First-principles data

Crystal, System, Functional, Remark, "ΔE_ads, reactive, from the gas phase (exothermic < 0) [eV]"
Br2 on clean Mo(110), "coverage 0.89 per nm², reacted: split into 2 × Br (on Mo), 1 Br-Br bond opened", RPBE, the same calculation in r2SCAN+rVV10 missed its lab check, -4.71
"AlEt3 adsorbed on bare Ge(100), with buckled dimers (p(2×2))", "coverage 0.78 per nm², reacted: split into AlC4H10 (on Ge) and C2H5 (on Ge), 1 Al-C bond opened", r2SCAN+rVV10, "this method missed its lab check; counts from the monomer, though the vapour can be largely dimers; other products may be lower", -2.31
"N2O on low-cristobalite SiO2(101) with OSiMe3 and OH densities of 2.4 and 2.4 per nm², respectively", "coverage 0.61 per nm², reacted: CH3N2O (with CH3 from the surface, on Si)", RPBE-D3//r2SCAN+rVV10, not checked against measurements; one of several forms of this termination; other products may be lower, -0.25
TMIn adsorbed on the clean Ir(111) surface, "coverage 0.98 per nm², reacted: split into InCH3 (on Ir) and 2 × CH3 (on Ir), 2 In-C bonds opened", r2SCAN+rVV10, this method missed its lab check, -3.75